## BiMgSeI3 (P3m1, no. 156)
r2SCAN with spin-orbit coupling results
overall uniaxial spin fraction at the conduction band minimum in r²SCAN: 50 %
r2SCAN VBM valley splitting: 0.000 meV